Crystal & Case & Functional & Remark & Result \\
\hline
ZrO2 in the polar orthorhombic Pca2_1 structure with La replacing 6.25% and Gd replacing 6.25% of the cations, charge-balanced by vacancies on 3.12% of the O sites & fully relaxed, one Zr28La2Gd2O62 special quasirandom structure (SQS), single-domain, x_1 along the long axis and x_3 along P, with P referenced to fluorite & DFT (PBEsol) & not checked against measurements; the polar phase is strongly distorted; uncertain, as one strain is very soft; functionals disagree widely & piezoelectric constant d33 3.1 pm/V \\
isolated system of one neutral argon atom and one neutral potassium atom & ΔE = E_pair − ΣE_atom, lowest electronic state identified & scalar-relativistic MP2 & not checked against measurements & interaction energy (0.45 Å apart) 1071.9 eV; interaction energy (0.5 Å apart) 813.2 eV; interaction energy (0.6 Å apart) 502.1 eV; interaction energy (0.7 Å apart) 331.3 eV; interaction energy (0.8 Å apart) 219.0 eV; interaction energy (0.9 Å apart) 143.2 eV \\
breakup of the free negative ion MoI3⁻ into MoI2 and I⁻ fragments & - & ωB97M-V//ωB97X-D3(BJ) & not checked against measurements & dissociation energy at 0 K 2.62 eV \\
wurtzite GaN & V_Ga, N↑ − N↓ equivalent to 1 μB at q = -2 and 0 μB at q = -3 & HISS & from an extrapolated curve; such barriers missed their lab check, and real ones can be far lower & classical capture barrier from the configuration-coordinate curves (hole capture at charge -3) 1.60 eV \\
clean Si(001)-(2×1) surface with Ge as the topmost atomic layer & reaction Bi (second layer) + Ge (top layer) → Bi (top layer) + Ge (second layer) (direct exchange between the top two layers; the two bonded atoms swap places directly, with no adatom or vacancy to help), 2.36 nm² surface cell & transition-state theory on r2SCAN+rVV10 & not checked against measurements & log10 of the rate constant of crossing the barrier in s⁻¹ (400 °C) 8.0; log10 of the rate constant of crossing the barrier in s⁻¹ (600 °C) 9.1; log10 of the rate constant of crossing the barrier in s⁻¹ (800 °C) 9.9; log10 of the rate constant of crossing the barrier in s⁻¹ (1000 °C) 10.4 \\
the reactant complex of the gas-phase ligand exchange Ir(CH2CHCH2)(CO)3 + AlH3 → IrH(CO)3 + AlH2(CH2CHCH2) & singlet & PW6B95-D3(BJ)//ωB97X-D3(BJ) & not checked against measurements & enthalpy at 298 K relative to the separated reactants -67.0 kJ/mol \\
BF3 + bare rutile TiO2(110) system & coverage 0.87 per nm², reacted: split into BF2 (on O) and F (on Ti), 1 B-F bond opened & rev-vdW-DF2//r2SCAN+rVV10 & not checked against measurements; depends on the slab's thickness; other products may be lower & reactive adsorption energy from the gas (negative if exothermic) -1.28 eV \\
substitutional Pd on the S site in freestanding 1T-SnS2 monolayer & - & r2SCAN+rVV10 & a lower bound, as the guest's own compounds aren't counted; not checked against measurements & formation energy when neutral (Sn-rich, with Pd from fcc Pd) 1.22 eV; formation energy when neutral (S-rich, with Pd from fcc Pd) 1.91 eV \\
an O vacancy with added F near the interface of amorphous Al2O3 on bixbyite In2O3(001) & 1.9 Å into the amorphous Al2O3 from interface 1 & r2SCAN meta-GGA & one site in one model; includes a wider rearrangement of the stack; a lower structure may be missing; not checked against measurements & binding energy (positive if bound) relative to interstitial F 5.2 Å into the amorphous Al2O3 (Fermi level at the VBM of bixbyite In2O3) 1.01 eV; binding energy (positive if bound) relative to interstitial F 5.2 Å into the amorphous Al2O3 (Fermi level at mid-gap of bixbyite In2O3) 1.01 eV; binding energy (positive if bound) relative to interstitial F 5.2 Å into the amorphous Al2O3 (Fermi level at the CBM of bixbyite In2O3) 1.01 eV \\
gas-phase ion-pair formation e⁻ + MgCp(SH) → Mg(SH)⁺ + Cp⁻ + e⁻ & - & B2GP-PLYP-D3(BJ)//ωB97X-D3(BJ) & not checked against measurements & thermochemical threshold energy at 0 K 9.03 eV \\
atomic Cl adsorbed on Co/Si-terminated CoSi(100) precovered with 20.5 Co per nm² & surface cell area 1.17 nm² & RPBE//rev-vdW-DF2 & the same calculation in rev-vdW-DF2 missed its lab check on clean surfaces & adsorption energy (negative if bound) -3.42 eV; change in adsorption energy from the clean surface (positive if weaker) -0.41 eV \\
shorted metal/ZnO/metal structure ((0001)-oriented wurtzite film, Ru(0001) electrodes) & 8 cation planes thick, hcp Ru strained to fit the film, abrupt single-domain model & r2SCAN+rVV10 & the same calculation in HSE06 missed its lab check; carriers spilled into the film in r2SCAN+rVV10, so barriers and fields reflect a pinned band edge, not the interface & electron barrier (interface that the polarization points away from) -0.75 eV; electron barrier (interface that the polarization points toward) 0.32 eV; hole barrier (interface that the polarization points away from) 1.93 eV; hole barrier (interface that the polarization points toward) 0.87 eV \\